Computed values

Compound & System & Theory & Remark & Result \\
\hline
Zn adatom on Ir(111) & - & RPBE & the same calculation in r2SCAN+rVV10 missed its lab check on metal adatoms & energy change on adsorbing an isolated atom on the surface (negative if bound) -1.177 eV \\
equilibrium [Ce(H$_2$O)$_8$]³⁺ + C$_6$H$_6$NO$_6$³⁻ ⇌ [Ce(C$_6$H$_6$NO$_6$)(H$_2$O)$_5$] + 3 H$_2$O in aqueous solution & ligand, in any protonation state: nitrilotriacetate & ωB97M-V/SMD//B3LYP-D4 with 12 explicit outer waters & this method missed its lab check; the method's mean absolute error on like measurements is 2.5 log units & binding constant expressed as log10 K at 25 °C 15.7; standard reaction Gibbs energy at 25 °C -89.6 kJ/mol \\
hydroxylated α-cristobalite SiO$_2$(101) (single silanols, 4.9 OH/nm²) & band of the bend of OH bonded to Si (the higher in wavenumber of 2 such; one mode per cell) at the reacting site before the step O-Ru(C5H5)* + H2O + H2O → O-Ru(OH)* + CpH + H2O (earlier: RuCp2 binds at O-H and loses Cp as CpH), cell area 1.6 nm² & GGA-PBEsol & not checked against measurements & surface-normal component of the infrared intensity per cell 34 km/mol \\
polar o-HfO$_2$ with 12.5% of the cations replaced by La and 3.12% of the O sites left vacant as compensation & in-plane lattice fixed to the polar phase's (001) plane at 0% biaxial strain, most stable orientation of this phase, one Hf$_{28}$La$_4$O$_{62}$ special quasirandom structure & r²SCAN+rVV10 & - & mean Bader charge on La atoms 2.15 e; mean Bader charge on Hf atoms 2.72 e; mean Bader charge on O atoms -1.37 e \\